Simulation summary

compound; case; theory; result
wurtzite AlN with Zn on 16.7% of the cation sites and Hf on 16.7% of the cation sites; (0001) film at +1% biaxial strain, one quasi-random Al32Zn8Hf8N48 cell; r2SCAN+rVV10; Q_Bader(Al), mean 2.50 e
layered hexagonal (held flat) Al0.67Sc0.33N with Si on 8.33% of the cation sites and C on 8.33% of the anion sites; stress-free, one quasi-random Al28Sc16Si4C4N44 cell; r2SCAN+rVV10; "Q_Bader(Al), mean 2.50 e; Q_Bader(Sc), mean 1.86 e; Q_Bader(Si), mean 2.99 e; Q_Bader(N), mean -2.30 e; Q_Bader(C), mean -2.72 e"
Hf0.5Zr0.5O2:(Al,P) in the polar Pca2₁ phase, on 3.12% and 3.12% of cation sites respectively; stress-free, one quasi-random Hf15Zr15AlPO64 cell; r2SCAN+rVV10; "Q_Bader(Al), mean 2.60 e; Q_Bader(Hf), mean 2.73 e; Q_Bader(Zr), mean 2.69 e; Q_Bader(P), mean 3.86 e; Q_Bader(O), mean -1.37 e"
layered hexagonal AlN, held flat, with Hf substituted on 6.25% of cation sites and 2.08% of cation sites left vacant for charge compensation; clamped to the wurtzite phase's (0001) plane at -1% biaxial strain, one quasi-random Al44Hf3N48 cell; r2SCAN+rVV10; "Q_Bader(Al), mean 2.52 e; Q_Bader(Hf), mean 2.33 e; Q_Bader(N), mean -2.46 e"
Pbcn-phase HfO2 with Al and V substituting 9.38% and 9.38% of the cations, respectively; stress-free, one quasi-random Hf26Al3V3O64 cell; r2SCAN+rVV10; "Q_Bader(Al), mean 2.60 e; Q_Bader(Hf), mean 2.73 e; Q_Bader(V), mean 2.38 e; Q_Bader(O), mean -1.34 e"
antipolar orthorhombic (Pbca) ZrO2 co-doped with 12.5 cat.% Al and 6.25 cat.% W; stress-free, one quasi-random Zr26Al4W2O64 cell; r2SCAN+rVV10; "Q_Bader(Al), mean 2.60 e; Q_Bader(Zr), mean 2.68 e; Q_Bader(W), mean 3.13 e; Q_Bader(O), mean -1.35 e"
wurtzite-structure AlN containing 16.7 at.% zinc and 16.7 at.% zirconium relative to total cations; (0001) film at 0% biaxial strain, one quasi-random Al32Zn8Zr8N48 cell; r2SCAN+rVV10; Q_Bader(Al), mean 2.50 e
zinc blende Al0.67Sc0.33N with Ca on 8.33% of the cation sites and Hf on 8.33% of the cation sites; stress-free, one quasi-random Al24Sc16Hf4Ca4N48 cell; r2SCAN+rVV10; "Q_Bader(Al), mean 2.48 e; Q_Bader(Sc), mean 1.86 e; Q_Bader(Ca), mean 1.43 e; Q_Bader(Hf), mean 2.27 e; Q_Bader(N), mean -2.17 e"
zb-AlN:Be,Si with Be on 16.7% and Si on 16.7% of cation sites; stress-free, one quasi-random Al32Be8Si8N48 cell; r2SCAN+rVV10; "Q_Bader(Al), mean 2.49 e; Q_Bader(Si), mean 3.15 e; Q_Bader(Be), mean 1.73 e; Q_Bader(N), mean -2.48 e"
magnesium and germanium co-doped AlN, hexagonal BN-like polymorph with planarity enforced, 25% and 25% of cation sites respectively; stress-free, one quasi-random Al24Mg12Ge12N48 cell; r2SCAN+rVV10; "Q_Bader(Al), mean 2.52 e; Q_Bader(Mg), mean 1.71 e; Q_Bader(Ge), mean 2.11 e; Q_Bader(N), mean -2.21 e"